Calculated properties

Compound; Space group; Case; Method; Remark; Result
4H-SiC; -; Vac_Si-Cl_C complex, 4H polytype, charge +1, spin 1, on the hexagonal site of Si and the quasi-cubic site of C, about Cs symmetry, nucleus: C with 4 Si at 1.88 to 1.89 Å, 2.96 Å from the atom with the most spin, mean of 2 alike; r²SCAN on HSE06 geometries; in a test radical the isotropic part was over 25% off the all-electron value; "isotropic ¹³C hyperfine coupling constant 8.12 MHz; b(¹³C) (where A∥ = a + 2b) 1.76 MHz"
C; Fd-3m; interstitial C, charge +1, spin 1/2, about D2 symmetry, nucleus: C with 4 C at 1.50 to 1.55 Å, 3.53 Å from the atom with the most spin, mean of 4 alike; DD-PBE0 on HSE06 geometries; -; "isotropic ¹³C hyperfine coupling constant 9.64 MHz; b(¹³C) (where A∥ = a + 2b) 1.20 MHz; N↑ − N↓ in the atom's Voronoi cell 0.009 electrons"